Simulation summary

r2SCAN+rVV10 run on otherwise H-covered Si(110), reaction C2H4(g) → C2H4* (addition to dangling bonds; one C atom bonds to each site) at two top atoms that face each other across a trough (bare Ge and bare Ge), 1.25 nm² cell finished: C-Ge distance at the transition state (a bond that the reaction forms, shorter of two) = 2.35 Å, C-Ge distance at the transition state (a bond that the reaction forms, longer of two) = 3.34 Å, lower bound on the transition state's imaginary frequency = 154 cm-1